{"formula": "C₁₈H₁₄O₂Se₂", "sg": "P1̄", "case": "-0.75% biaxial strain in the (010) plane", "xc": "GW (G₀W₀@HSE06)", "calculated smallest direct gap [eV]": 2.542}
{"formula": "AuNb", "sg": "P4/mmm", "xc": "PBEsol", "volume [Å³ per atom]": 17}
{"formula": "FeCaSrBeO₆", "sg": "F4̄3m", "xc": "OFR2", "net moment [μB per atom]": 0.4}
{"formula": "cinnabar-type HgSe", "xc": "rev-vdW-DF2", "calculated smallest direct gap [eV]": 0.649, "expt.": "HgSe (F-43m): band gap 0.0 eV (zero-gap material)"}